DFT results

- the Si adatom on Si/Ti-terminated C49 TiSi2(001), ideal cut: PBEsol (remark: the same calculation in r2SCAN missed its lab check on pure metals' adatoms; this ideal face wouldn't be stable in equilibrium) migration energy barrier in the [100] direction 0.45 eV, transition-state energy above the lowest-lying metastable state on the migration path along [100] 0.01 eV, energy barrier to migration at right angles to [100] 1.64 eV, migration energy perpendicular to [100] referenced to the lowest metastable state on the path 1.20 eV
- NiSi (space group Pnma), Cu migration by the vacancy mechanism, on Si's site, paired with a vacancy of Si, axes b < a < c: RPBE on r2SCAN geometries (remark: not checked against measurements; activation energies built on it missed their lab check) activation energy for migration in the [010] direction 1.02 eV, upper bound on the 3D migration barrier 1.40 eV, peak energy of the highest impurity–vacancy exchange step, measured from the most strongly bound impurity–vacancy pair 0.45 eV